Simulation summary

Formula  Symmetry  Method  Spectral reflectance R(λ) at 450 nm [%]  Spectral reflectance R(λ) at 550 nm [%]  Spectral reflectance R(λ) at 633 nm [%]  Spectral reflectance R(λ) at 650 nm [%]
Nb12In3Si  Pmmm  DFT (r2SCAN)  55  56  58  58
tetragonal Al2 Ni4 Sc1 Ta1  P4/mmm  DFT (r2SCAN)  45  45  39  37
Mg5AgIn  P4/mmm  DFT (r2SCAN)  82  82  83  83
monoclinic P3 S2 Sc6 Se1  C2/m  DFT (r2SCAN)  31  26  22  21
Pd8Ga2Ge  Immm  DFT (r2SCAN)  58  62  63  63
hexagonal Al1 Cu3 Zr2  P6$_3$/mmc  DFT (r2SCAN)  56  56  60  60
orthorhombic Ca4 Co1 Sn8  Pmm2  DFT (r2SCAN)  53  59  64  66
rhombohedral Cu6 Pd3 Pt2  R-3m  DFT (r2SCAN)  59  64  68  69
hexagonal Al1 Hf3 Sb2 Zr3  P-62m  DFT (r2SCAN)  43  50  59  59
hexagonal Hf1 Pd2 Sb1  P6$_3$/mmc  DFT (r2SCAN)  42  48  47  47
orthorhombic La2 Ni1 Pd1  Amm2  DFT (r2SCAN)  49  52  57  58
ZrIrP  Pnma  DFT (r2SCAN)  49  53  56  57
rhombohedral Mg4 Pd3  R-3  DFT (r2SCAN)  47  66  80  83
Zr2PdCu3In2  P-4m2  DFT (r2SCAN)  40  40  48  49
tetragonal Al4 Au4 Mg5  I4/m  DFT (r2SCAN)  75  76  77  76
orthorhombic B2 Ca1 Co2  Fddd  DFT (r2SCAN)  42  53  55  55